Task: estimate the r2SCAN meta-GGA result for Ca16Pd3SnO24 (P-1).
Answer: total magnetic moment per atom 0.00 μ_B/atom

Q: What does r2SCAN meta-GGA give for Na4(CO3)F2 (C2)?
A: The mean atomic volume is 12.4 Å³/atom.

Task: estimate the r2SCAN meta-GGA result for Cu3CdTi4O12 (Im-3).
Answer: computed energy gap 1.22 eV

Task: estimate the r2SCAN meta-GGA result for Fe2RhPt (I4/mmm).
Answer: maximum on-site magnetic moment 3.37 Bohr magnetons, volume magnetization μ0M 0.00 T, Fermi-level spin polarization magnitude 0.0 % and ferromagnetic stabilization energy relative to the lowest competing magnetic order -80 meV per magnetic atom

Q: What does r2SCAN+rVV10 give for KNb(AsO4)2 (C2/m)?
A: The formation enthalpy is -1.95 eV/atom.

Q: What does r2SCAN meta-GGA give for Ti4Be3Si3 (Pmmm)?
A: The G is 99 GPa and the tensile modulus is 241 GPa.

Task: estimate the DFT (PBEsol) result for BaZrF6 (Cmme).
Answer: total magnetic moment per atom 0.00 μ_B/atom

Q: What does r2SCAN meta-GGA give for tetragonal perovskite PbVO3?
A: The density is 7.44 g/cm3, the energy relative to the most stable decomposition products is 24 meV per atom and the E_coh is 5.33 eV/atom.

Q: What does r2SCAN meta-GGA give for Cd3AsBr3 (P-4m2)?
A: The total magnetic moment per atom is 0.00 μ_B/atom.

Task: estimate the r2SCAN meta-GGA result for ZrNi2Al3 (P6/mmm).
Answer: formation enthalpy -0.62 eV/atom

Task: estimate the r2SCAN+rVV10 result for AgAlS2 (P3m1).
Answer: total magnetic moment per atom 0.00 μ_B/atom

Task: estimate the r2SCAN meta-GGA result for Ho5In3 (I4/mcm).
Answer: formation enthalpy -0.53 eV/atom

Task: estimate the r2SCAN+rVV10 result for NaF2 (I4/mmm).
Answer: total magnetic moment per atom 0.00 μ_B/atom

Task: estimate the HSE06 hybrid DFT result for Zr2IBr3 (P21/m).
Answer: computed energy gap 0.83 eV

Q: What does GW (G₀W₀@HSE06) give for RbSrAs (P4/nmm) (start: HSE06)?
A: The computed energy gap is 2.15 eV.

Task: estimate the an optimally tuned hybrid (PBE-based) result for MgGa2S4 (I-4).
Answer: optimally tuned αSR 31.9 % and WF spread Ω for the orbital used to tune the hybrid 1.90 Å²